orthorhombic ordered CdS0.2Se0.8 [Imm2], neutral S on the Se site (site 2 of 2), 30-atom cell
functional: HSE03
computed maximum gap around the Fermi energy: 1.406 eV
computed HOMO-LUMO energy gap ΔE_HL: 1.406 eV